[HSE06 on r2SCAN geometries] In-Ga-Zn oxide (amorphous, 5:1:3 metal atomic ratio), In atom (bonded to 6 O; 3.92 Å from the defect) at an O vacancy (charge +2; the missing O was bonded to 2 In and 2 Zn; nearest metals In at 2.3 Å, In at 2.5 Å, Zn at 2.5 Å, Zn at 2.7 Å and Zn at 2.8 Å) (remark: such values missed their lab check, which had only other elements; a learned potential made the glass; includes a lasting rearrangement of the glass): quadrupole coupling C_Q of ¹¹⁵In = -268 MHz
[r2SCAN with semicore states] amorphous oxide of In and Zn in the atomic ratio 5:1, In atom (bonded to 5 O at 2.04 to 2.31 Å), non-defective cell, melt-quench realization 7 (remark: such values missed their lab check, which had only other elements; a learned potential made the glass): quadrupole coupling C_Q of ¹¹⁵In = -289 MHz